DFT results

Ga5As3Sb2 (I-4m2), (100) surface, 8.3 Å film by r2SCAN -> IP 4.85 eV
CdLiRbS2 (I-4m2, No. 119), neutral missing lithium atom, supercell size: 25 atoms by r²SCAN+D3(BJ) -> calculated largest spacing between adjacent energy levels near the Fermi level 2.629 eV, calculated energy gap between occupied and unoccupied states 0.000 eV